* amorphous HfO2 with 6.7 OH per nm², reaction HfCl4 → HfCl3* + Cl* at a full inhibitor layer of butanoic acid (bound by nPrCOOH + OH* → C4H7O2* + H2O; 5.0 per nm²), 1.19 nm² cell: rev-vdW-DF2//r2SCAN+rVV10 (remark: not checked against measurements; in the adsorbed product the ligand only bridges to the surface; one patch of a glass that a learned potential made; other bonds change too; the inhibitors move aside, over an unknown barrier) ΔE_rxn (separated reactants → adsorbed products) -0.27 eV